TASK predicts that a W vacancy near the interface of amorphous HfO2 on monolayer WSe2 (3.2 Å into the monolayer WSe2 from interface 2, at a site bonded to 6 Se) (remark: one site in one model; the carrier is trapped on other atoms nearby; not converged with the cell's size; a broken-symmetry spin state; the same calculation in HSE06 missed its lab check) has a (-2/-3) charge transition level above the VBM of monolayer WSe2 of 1.12 eV.
HISS gives Si on C's site next to interstitial O in 4H-SiC (P63mc) (on the quasi-cubic site of C, net spin 0 μB at charge +2 and 1 μB at charge +1, in a metastable form at charge +2) (remark: one charge is never the lowest (negative U); such values missed their lab check) a classical (Franck-Condon) emission energy for radiative electron capture at charge +2 of 0.69 eV, an E_abs for electron photoemission to the conduction band from q = +1 (vertical) of 3.43 eV, a vertical emission energy for radiative capture of a hole by the defect in charge state +1 of 0.26 eV and a vertical photoionisation energy for hole release from charge state +2 of 2.99 eV.
DD-r²SCAN predicts that Ga on Al's site next to a vacancy of Al in wurtzite AlN (P63mc) (net spin 3 μB at charge 0 and 2 μB at charge -1) (remark: the carrier changes its orbital on the way; such barriers missed their lab check, and real ones can be far lower) has a nonradiative hole capture barrier in the Marcus approximation, charge state -1 before capture of 1.10 eV.
DFT-r2SCAN predicts that an O atom (bonded to 1 In and 2 Ga; 2.53 Å from the defect) at interstitial H (charge -1; as H on metal; nearest metals Zn at 1.7 Å, Ga at 1.8 Å, In at 2.6 Å, Ga at 3.0 Å and Zn at 3.0 Å) in amorphous In-Ga-Zn-O (In:Ga:Zn = 2:1:3) (remark: not checked against measurements; a learned potential made the glass; usually not the lowest form at this charge; without the cell's charged background, about 0.2 eV higher per unit of positive charge; with the core hole its sign may differ) has an initial-state O 1s binding energy relative to the average for oxygen in the defect-free film of -0.26 eV and a ΔE_B(O 1s, initial state) with respect to the same site in the defect-free cell of -0.32 eV.